Simulation summary

Task: estimate the rev-vdW-DF2 result for the surface decomposition of N,N′-dimethylacetamidinate (Me-amd*) to CH3NC(CH3)NCH2* + H* on Al/Ru-terminated RuAl(110) (Me-amd: N,N'-dimethylacetamidinate) (remark: not checked against measurements).
Answer: surface reaction energy ΔE, each adsorbate in its own cell -0.46 eV

Task: estimate the rev-vdW-DF2 result for the reaction HI* → H* + I* on Ir(111) precovered with 1.9 (Cp) per nm² (1.61 nm² cell) (remark: not checked against measurements; the layer rearranges into a lower form than its reference; the layer has a lower arrangement that the search missed).
Answer: surface reaction energy ΔE, each adsorbate in its own cell -1.85 eV

Task: estimate the r²SCAN+rVV10//rev-vdW-DF2 result for the H*-assisted removal of one ligand from Rh(acac)2* as Hacac* to leave Rh(acac)* on Rh(100) (Hacac: acetylacetone (enol), acac: acetylacetonate) (remark: this method puts whole depositions too far uphill).
Answer: surface reaction energy ΔE, each adsorbate in its own cell -0.07 eV

Q: What does RPBE//rev-vdW-DF2 give for the reaction SiCH3* → CH3* + Si* on Si-terminated IrSi(011) (axes b < a < c) precovered with 12.7 Si per nm² (1.57 nm² cell) (remark: not checked against measurements; the surface itself rearranges)?
A: The surface reaction energy ΔE, each adsorbate in its own cell is -0.34 eV.

Task: estimate the RPBE//rev-vdW-DF2 result for the TiBr4* + H* → TiBr3* + HBr* step on C54-structured TiSi2(131) with Si/Ti termination, Miller indices referred to axes a < b < c (remark: this method puts whole depositions too far uphill).
Answer: surface reaction energy ΔE, each adsorbate in its own cell 0.29 eV

Q: What does r²SCAN+rVV10 give for the etch step (*N)2(*NH)Si(NH2) + HCl(g) → (*N)2(*NH)SiCl + NH3(g) (HCl replacing NH2) on β-Si3N4(0001) terminated with 6.0 NH2/nm² and 6.0 NH/nm² (1.50 nm² cell) (remark: not checked against measurements)?
A: The reaction energy ΔE = E(separated products) − E(separated reactants) is -0.46 eV, the energy of the adsorbed products relative to the separated reactants, before desorption is -0.73 eV and the product desorption energy is 0.27 eV.

Q: What does RPBE//rev-vdW-DF2 give for CH2NH* → CH2N* + H* on Si/Ti-terminated Ti5Si3(0001) (remark: not checked against measurements; the program warned about an electronic state)?
A: The surface reaction energy ΔE, each adsorbate in its own cell is -1.57 eV.

Q: What does rev-vdW-DF2//r²SCAN+rVV10 give for the etch step (*Si)(*SiH)SiBr2 + Br2(g) → (*Si)SiBr3 + *SiHBr (Br2 breaking the Si-Si chain bond; once the site has reacted with 1 HBr) on H-terminated Si(110) (one H per surface Si atom) (1.25 nm² cell) (remark: not checked against measurements; a ligand bridges two atoms, which the equation doesn't show)?
A: The reaction energy ΔE_r (product relative to isolated reactants) is -0.15 eV.

Q: What does optB88-vdW//rev-vdW-DF2 give for Zr(CH3C(CH2)CH3)Cl3(ads) → ZrCl3(ads) + CH3C(CH2)CH3(ads) on D0₂₃ ZrAl3(110) (Al-terminated) (remark: this method puts whole depositions too far uphill)?
A: The surface reaction energy ΔE, each adsorbate in its own cell is 0.45 eV.

Task: estimate the HSE06-D3(BJ)//r²SCAN+rVV10 with a ωB97M-V cluster correction result for the reaction O-H* + O-Sn(NMe2)3* → (O)2Sn(NMe2)2* + HNMe2 (later ligand exchange; following O-H* + Sn(NMe2)4 → O-Sn(NMe2)3* + HNMe2; the grafted Sn is bonded to one O of the surface) on α-cristobalite SiO2(101) slab with 4.9 single Si–OH groups per square nanometer of surface (1.63 nm² cell) (remark: not checked against measurements).
Answer: reaction energy to the separated products -0.07 eV, reaction energy with the products still adsorbed -0.27 eV and desorption energy of the gas-phase product 0.21 eV

Q: What does r²SCAN+rVV10 give for the reaction TiCl4 → TiCl3* + Cl* (dissociative adsorption) on bare Al(111) surface (1.10 nm² cell) (remark: not checked against measurements)?
A: The ΔE_rxn from the separated reactants to the product is -0.96 eV.

Q: What does optB88-vdW//rev-vdW-DF2 give for Hf(NH2)I3* → Hf(NH)I3* + H* on Hf/N-terminated HfN(100) (remark: this method puts whole depositions too far uphill)?
A: The surface reaction energy ΔE, each adsorbate in its own cell is -0.42 eV.